1. gallium nitride (GaN), Mg atom occupying a Ga lattice site neighboring a P atom occupying a N lattice site, charge 0, spin 1/2, about C3v symmetry, nucleus: Ga with 4 N at 1.94 to 1.95 Å, 4.6 Å from the atom with the most spin, mean of 6 alike: DFT-HSE06 (remark: the isotropic part lacks core polarization) Fermi contact term for ⁶⁹Ga -6.87 MHz, b(⁶⁹Ga) (axial hf term, A∥ = a + 2b) 0.83 MHz